First-principles data

Formula & Symmetry & Case & Theory & Result \\
\hline
monoclinic GaNbO₄ & C2/m, No. 12 & (100) slab, 6.0 Å film & HSE06@PBE & computed Eg^dir 5.719 eV \\
monoclinic ordered W₀.₅Mo₀.₅Te₂ & P2₁/m, No. 11 & point defect Sb_Te (site 1 of 4), 12.5% Sb & LDA & density of states N(E) averaged over approximately EF ± 0.4 eV 0.344 states/eV per atom \\